DFT results

Calculations on gaseous TaCl4I⁻ (doublet, anion of: tetrachloroiodotantalum) with ωB97X-D3(BJ) yield a length of the shortest bond between central Ta and ligand Cl of 2.318 Å, a maximum centre-to-ligand Ta–Cl distance of 2.398 Å, a distance between Ta and I of 2.751 Å, a smallest angle between two Ta–Cl bonds at the same Ta atom of 90 deg, a widest Cl–Ta–Cl angle of 125 deg and a minimum bond angle θ(Cl–Ta–I) of 90 deg.
With ωB97X-D3(BJ), we obtain for gaseous TaCl3(NMe2)⁻ (singlet, anion of: trichloro(dimethylamido)tantalum) (remark: a ground state's spin is unsure) a length of the shortest bond between central Ta and ligand Cl of 2.374 Å, a maximum centre-to-ligand Ta–Cl distance of 2.395 Å, a distance between Ta and N of 1.958 Å, a smallest angle between two Ta–Cl bonds at the same Ta atom of 93 deg, a widest Cl–Ta–Cl angle of 156 deg and a minimum bond angle θ(Cl–Ta–N) of 94 deg.
Calculations on gaseous TaCl4(NH2)⁻ (doublet, anion of: amidotetrachlorotantalum) with ωB97X-D3(BJ) yield a length of the shortest bond between central Ta and ligand Cl of 2.357 Å, a maximum centre-to-ligand Ta–Cl distance of 2.424 Å, a distance between Ta and N of 1.961 Å, a smallest angle between two Ta–Cl bonds at the same Ta atom of 91 deg, a widest Cl–Ta–Cl angle of 175 deg and a minimum bond angle θ(Cl–Ta–N) of 87 deg.
Calculations on gaseous TaCl5 (name: tantalum pentachloride) with ωB97X-D3(BJ) yield a length of the shortest bond between central Ta and ligand Cl of 2.267 Å, a maximum centre-to-ligand Ta–Cl distance of 2.312 Å, a smallest angle between two Ta–Cl bonds at the same Ta atom of 90 deg and a widest Cl–Ta–Cl angle of 180 deg.
With ωB97X-D3(BJ), we obtain for gaseous TaCl4(dmae)⁻ (doublet, anion of: tetrachloro(2-dimethylaminoethoxo)tantalum) a length of the shortest bond between central Ta and ligand Cl of 2.371 Å, a maximum centre-to-ligand Ta–Cl distance of 2.453 Å, a distance between Ta and O of 1.916 Å, a distance between Ta and N of 2.452 Å, a smallest angle between two Ta–Cl bonds at the same Ta atom of 89 deg and a widest Cl–Ta–Cl angle of 178 deg.
Calculations on gaseous TaCl4(NMe2)⁺ (doublet, cation of: tetrachloro(dimethylamido)tantalum) with ωB97X-D3(BJ) yield a length of the shortest bond between central Ta and ligand Cl of 2.222 Å, a maximum centre-to-ligand Ta–Cl distance of 2.290 Å, a distance between Ta and N of 2.136 Å, a smallest angle between two Ta–Cl bonds at the same Ta atom of 97 deg, a widest Cl–Ta–Cl angle of 155 deg and a minimum bond angle θ(Cl–Ta–N) of 77 deg.
Calculations on gaseous TaCl5(NHMe2)⁻ (doublet, anion of: pentachloro(dimethylamine)tantalum) with ωB97X-D3(BJ) yield a length of the shortest bond between central Ta and ligand Cl of 2.359 Å, a maximum centre-to-ligand Ta–Cl distance of 2.432 Å, a distance between Ta and N of 2.357 Å, a smallest angle between two Ta–Cl bonds at the same Ta atom of 89 deg, a widest Cl–Ta–Cl angle of 175 deg and a minimum bond angle θ(Cl–Ta–N) of 78 deg.
With ωB97X-D3(BJ), we obtain for gaseous TaCl4(NSi2H6)⁺ (doublet, cation of: tetrachloro(disilylamido)tantalum) a length of the shortest bond between central Ta and ligand Cl of 2.216 Å, a maximum centre-to-ligand Ta–Cl distance of 2.300 Å, a distance between Ta and N of 2.119 Å, a smallest angle between two Ta–Cl bonds at the same Ta atom of 96 deg, a widest Cl–Ta–Cl angle of 152 deg and a minimum bond angle θ(Cl–Ta–N) of 77 deg.
With ωB97X-D3(BJ), we obtain for gaseous TaCl4(OPh)⁻ (doublet, anion of: tetrachloro(phenoxo)tantalum) a length of the shortest bond between central Ta and ligand Cl of 2.350 Å, a maximum centre-to-ligand Ta–Cl distance of 2.420 Å, a distance between Ta and O of 1.895 Å, a smallest angle between two Ta–Cl bonds at the same Ta atom of 90 deg, a widest Cl–Ta–Cl angle of 180 deg and a minimum bond angle θ(Cl–Ta–O) of 89 deg.
Calculations on gaseous TaCl4(OEt)⁻ (doublet, anion of: tetrachloro(ethoxo)tantalum) with ωB97X-D3(BJ) yield a length of the shortest bond between central Ta and ligand Cl of 2.363 Å, a maximum centre-to-ligand Ta–Cl distance of 2.438 Å, a distance between Ta and O of 1.870 Å, a smallest angle between two Ta–Cl bonds at the same Ta atom of 89 deg, a widest Cl–Ta–Cl angle of 178 deg and a minimum bond angle θ(Cl–Ta–O) of 89 deg.
Calculations on gaseous TaCl5(OH2) with PBE0-D3(BJ) yield a shortest centre–ligand Ta–Cl bond length of 2.250 Å, a longest center-to-ligand Ta-Cl distance of 2.340 Å, a Ta-L bond length (L bound through O) of 2.296 Å, a central Ta atomic charge from intrinsic atomic orbitals of 1.33 e and a net Bader charge on the Ta center of 2.69 e.